First-principles data

With WC, we obtain for TiZnCd2 (P4/mmm, No. 123) an elastic stiffness c13 of 83.40 GPa, an elastic stiffness c33 of 136.8 GPa, an elastic stiffness c44 of 69.98 GPa and a ν (Hill average) of 0.315. With HSE, we obtain for CsIrS2 (R3m) an elastic stiffness c13 of 37.25 GPa, an elastic stiffness c33 of 110.8 GPa, an elastic stiffness c44 of 30.29 GPa, a ν (Hill average) of 0.264, an isotropic aggregate VP of 4.290 km s⁻¹ and a transverse sound velocity vt of the polycrystalline aggregate of 2.431 km s⁻¹. With r²SCAN, we obtain for HfRh (P4/mmm, No. 123) (at the lattice parameters of TiRh) an elastic stiffness c13 of 323.7 GPa, an elastic stiffness c33 of 419.3 GPa, an elastic stiffness c44 of 90.19 GPa, a ν (Hill average) of 0.405, an isotropic aggregate VP of 5.222 km s⁻¹ and a transverse sound velocity vt of the polycrystalline aggregate of 2.085 km s⁻¹. Calculations on ReWS3Se (P3m1, No. 156) with r²SCAN+D3(BJ) yield an elastic stiffness c13 of 15.10 GPa, an elastic stiffness c33 of 58.27 GPa, an elastic stiffness c44 of 17.80 GPa, a largest atomic spin magnetic moment of 0.724 μ_B and a ν (Hill average) of 0.293. Calculations on Nb2Al (I4/mmm) with r²SCAN yield an elastic stiffness c13 of 110.5 GPa, an elastic stiffness c33 of 226.1 GPa, an elastic stiffness c44 of 35.25 GPa, a ν (Hill average) of 0.359, an isotropic aggregate VP of 5.717 km s⁻¹ and a transverse sound velocity vt of the polycrystalline aggregate of 2.683 km s⁻¹. Calculations on Ba2PtCu (R3m) with r²SCAN yield an elastic stiffness c13 of 5.65 GPa, an elastic stiffness c33 of 22.86 GPa, an elastic stiffness c44 of 1.85 GPa and a ν (Hill average) of 0.343. With r²SCAN, we obtain for Mo2WAl (P4/mmm, No. 123) an elastic stiffness c13 of 189.9 GPa, an elastic stiffness c33 of 349.4 GPa, an elastic stiffness c44 of 91.46 GPa, a ν (Hill average) of 0.338, an isotropic aggregate VP of 5.699 km s⁻¹ and a transverse sound velocity vt of the polycrystalline aggregate of 2.822 km s⁻¹. With r²SCAN, we obtain for K2AgCuTe2 (P-6m2) an elastic stiffness c13 of 11.39 GPa, an elastic stiffness c33 of 28.87 GPa, an elastic stiffness c44 of 13.22 GPa, a ν (Hill average) of 0.249, an isotropic aggregate VP of 3.366 km s⁻¹ and a transverse sound velocity vt of the polycrystalline aggregate of 1.946 km s⁻¹. With GGA-PBEsol, we obtain for Lu2CN2O2 (P63/mmc, No. 194) (at the lattice parameters of In2CN2O2) an elastic stiffness c13 of 114.2 GPa, an elastic stiffness c33 of 287.6 GPa, an elastic stiffness c44 of 5.58 GPa and a ν (Hill average) of 0.425. Calculations on Cr4Zn2CAs (P-3m1) with GGA-PBEsol yield an elastic stiffness c13 of 126.2 GPa, an elastic stiffness c33 of 318.1 GPa, an elastic stiffness c44 of 96.03 GPa, a largest atomic spin magnetic moment of 0.307 μ_B, a ν (Hill average) of 0.273 and an isotropic aggregate VP of 6.340 km s⁻¹. Calculations on NbNi2 (I4/mmm, No. 139) with GGA-PBEsol yield an elastic stiffness c13 of 152.3 GPa, an elastic stiffness c33 of 401.8 GPa, an elastic stiffness c44 of 81.95 GPa and a ν (Hill average) of 0.359. With r²SCAN, we obtain for MgSc2SiS6 (R-3, No. 148) an elastic stiffness c13 of 44.15 GPa, an elastic stiffness c33 of 137.3 GPa, an elastic stiffness c44 of 34.29 GPa, a ν (Hill average) of 0.282, an isotropic aggregate VP of 6.451 km s⁻¹ and a transverse sound velocity vt of the polycrystalline aggregate of 3.554 km s⁻¹.